According to HSE06, NbMo₅PtCu in Pmm2 has a DOS within ~0.2 eV of E_F of 0.829 states/eV per atom.
At the HSE06 level, eta-AuSn4 in Ccce (+1.5% uniaxial strain along [100]) shows a DOS within ~0.2 eV of E_F of 0.395 states/eV per atom and a σ (uniaxial, tension positive) of 0.976 GPa.
At the optB88-vdW level, CdSe in Fm-3m (+2% biaxial strain in the (001) plane) shows a DOS within ~0.2 eV of E_F of 0.344 states/eV per atom, a mean carrier speed at the Fermi energy of 3.786 10⁵ m/s, a strain energy of 6.272 meV atom⁻¹ and a mean biaxial stress (tension positive) of 2.126 GPa.
At the HSE12s level, Zr₆N in P-31m shows a DOS within ~0.2 eV of E_F of 0.587 states/eV per atom.
At the TM level, Zr3PtRh2Zn3 in P-62m (on the lattice of Zr3PtNi2Zn3) shows a DOS within ~0.2 eV of E_F of 0.671 states/eV per atom.
At the HISS level, MoIr₂ in Cmcm shows a DOS within ~0.2 eV of E_F of 0.411 states/eV per atom.
At the LDA level, Ta2Mn2Ir3Rh in Fmmm shows a DOS within ~0.2 eV of E_F of 0.867 states/eV per atom, a near-E_F spin polarization of -29.17 % and a highest spin magnetic moment among all atomic sites of 2.525 μB.
According to PBEsol, NaGa₄ in I4/mmm has a DOS within ~0.2 eV of E_F of 0.213 states/eV per atom, an isotropically averaged Drude plasma energy of 5.558 eV, a ħω_p,ab of 6.452 eV, a bare c-axis plasma frequency ω_p,c of 3.070 eV, a product of resistivity and electron mean free path, averaged over directions of 17.88 10⁻¹⁶ Ω m² and a bulk resistivity × MFP, basal plane of 13.46 10⁻¹⁶ Ω m².
According to LDA, La2AgSi in Fm-3m has a DOS within ~0.2 eV of E_F of 0.923 states/eV per atom and a mean carrier speed at the Fermi energy of 2.554 10⁵ m/s.
At the HSE06 level, WPtCu in I4mm shows a DOS within ~0.2 eV of E_F of 0.316 states/eV per atom and a mean carrier speed at the Fermi energy of 6.538 10⁵ m/s.
According to rVV10, ZrTe₂ in R-3m has a DOS within ~0.2 eV of E_F of 0.303 states/eV per atom and a mean carrier speed at the Fermi energy of 4.522 10⁵ m/s.
According to PBEsol, Ti₅Al₂ in C2/m (at 6 GPa) has a DOS within ~0.2 eV of E_F of 1.004 states/eV per atom.
According to vdW-DF-cx, YSc₂In₃ in P4/mmm has a DOS within ~0.2 eV of E_F of 0.599 states/eV per atom.
At the r2SCAN level, HfTiRuN₃ in I4mm shows a DOS within ~0.2 eV of E_F of 0.245 states/eV per atom, an isotropically averaged Drude plasma energy of 4.732 eV, a ħω_p,ab of 5.633 eV, a bare c-axis plasma frequency ω_p,c of 1.924 eV, a product of resistivity and electron mean free path, averaged over directions of 14.87 10⁻¹⁶ Ω m² and a bulk resistivity × MFP, basal plane of 10.57 10⁻¹⁶ Ω m².
At the r2SCAN+D3(BJ) level, MgZnAl in Cmcm shows a DOS within ~0.2 eV of E_F of 0.316 states/eV per atom.
According to HSEsol, bcc Ba (+1.5% biaxial strain in the (001) plane) has a DOS within ~0.2 eV of E_F of 1.071 states/eV per atom, a mean carrier speed at the Fermi energy of 4.339 10⁵ m/s, a strain energy of 1.085 meV atom⁻¹ and a mean biaxial stress (tension positive) of 0.173 GPa.
According to WC, MnIrCoGe in F-43m (at 12 GPa) has a DOS within ~0.2 eV of E_F of 0.265 states/eV per atom, a mean carrier speed at the Fermi energy of 5.774 10⁵ m/s, a near-E_F spin polarization of 95.07 % and a highest spin magnetic moment among all atomic sites of 3.173 μB.
According to HSE06, PdCu₄As in F-43m has a DOS within ~0.2 eV of E_F of 0.362 states/eV per atom.
At the PBEsol level, Nb₃MoRu₂ in Cmmm shows a DOS within ~0.2 eV of E_F of 0.756 states/eV per atom.
At the optB86b-vdW level, TiPt4Al in Cmmm (on the lattice of TiCu4Al) shows a DOS within ~0.2 eV of E_F of 0.585 states/eV per atom.
At the LDA level, PtCu2Al4 in Cmmm shows a DOS within ~0.2 eV of E_F of 0.182 states/eV per atom.
According to HSE06, PtAl5 in P-3m1 (on the lattice of NiAl5) has a DOS within ~0.2 eV of E_F of 0.270 states/eV per atom.
According to r2SCAN+SOC, Hf₂ZrVN₄ in Pmm2 (on the lattice of Hf2ZrTaN4) has a DOS within ~0.2 eV of E_F of 0.462 states/eV per atom.
According to r2SCAN+rVV10, Pd₂AuAl₃ in P4/mmm (on the lattice of Pd2NiAl3) has a DOS within ~0.2 eV of E_F of 0.224 states/eV per atom.
According to HSE06, CdGe₂As₂ in R-3m has a DOS within ~0.2 eV of E_F of 0.233 states/eV per atom.
According to rMS-RPBEl, AlHfZn₄ in P6/mmm has a DOS within ~0.2 eV of E_F of 0.265 states/eV per atom.
At the PBEsol level, Ta₄Rh in I4/m shows a DOS within ~0.2 eV of E_F of 0.661 states/eV per atom.
According to PBEsol+SOC, Fe₃CoMn₂ in P4/mmm (at 10 GPa) (remark: doubtful: the average over energy may be far from the value at the Fermi level itself, and can even change the other way) has a DOS within ~0.2 eV of E_F of 1.276 states/eV per atom.
At the HSE06 level, Ca₂NiPt₃ in R-3m shows a DOS within ~0.2 eV of E_F of 0.620 states/eV per atom, a G_H of 56.82 GPa, a Hill-averaged Young's modulus of 148.8 GPa, an elastic stiffness coefficient c11 of 229.8 GPa, an elastic stiffness coefficient c12 of 103.0 GPa and an elastic stiffness coefficient c13 of 76.96 GPa.
According to optB86b-vdW, Nb₅C₂N₃ in P-6m2 has a DOS within ~0.2 eV of E_F of 0.466 states/eV per atom.
At the OFR2 level, Rb2In2PbSn in P4mm (remark: doubtful) shows a DOS within ~0.2 eV of E_F of 0.199 states/eV per atom.
According to r2SCAN+SOC, Ti₂Ge in P4/nmm has a DOS within ~0.2 eV of E_F of 0.845 states/eV per atom.